Task: estimate the LAK result for AuAg (space group Pm-3m) (remark: doubtful: it includes the strain energy of another functional's geometry).
Answer: ΔE relative to the CuPt-type structure 1.22 meV per atom

Task: estimate the PBE+rVV10L result for PtAu (space group Pm-3m) (remark: doubtful).
Answer: ΔE relative to the CuPt-type structure 92.62 meV per atom

Q: What does MEAM (force field) give for NiPt (space group Pm-3m)?
A: The ΔE relative to the CuPt-type structure is 263.9 meV per atom.

Q: What does PET-OMat-S (machine-learned potential) give for NiCu (space group Cmmm)?
A: The ΔE relative to the CuPt-type structure is 52.28 meV per atom.

Task: estimate the DFT (PBEsol) result for gamma-titanium monoaluminide (remark: doubtful: it includes the strain energy of another functional's geometry).
Answer: ΔE relative to the CuPt-type structure -223.6 meV per atom

Task: estimate the SCAN result for iron palladium (space group Pm-3m) (remark: not the ground state; doubtful: it includes the strain energy of another functional's geometry).
Answer: ΔE relative to the CuPt-type structure -7.67 meV per atom

Task: estimate the SCAN result for CuZn (space group P4/mmm) (remark: doubtful: it includes the strain energy of another functional's geometry).
Answer: ΔE relative to the CuPt-type structure -34.53 meV per atom

Task: estimate the EAM (force field) result for WCu (space group Pm-3m).
Answer: ΔE relative to the CuPt-type structure -123.1 meV per atom

Q: What does PET-OMat-S (machine-learned potential) give for IrCu (space group Pm-3m)?
A: The ΔE relative to the CuPt-type structure is 219.2 meV per atom.

Task: estimate the PET-OMat-S (machine-learned potential) result for TaCu (space group P4/nmm).
Answer: ΔE relative to the CuPt-type structure -131.5 meV per atom

Task: estimate the DFT (PBE) result for alpha′-CoFe (remark: doubtful: it includes the strain energy of another functional's geometry).
Answer: ΔE relative to the CuPt-type structure -129.7 meV per atom

Q: What does PET-OMat-S (machine-learned potential) give for tetrataenite (FeNi)?
A: The ΔE relative to the CuPt-type structure is -56.36 meV per atom.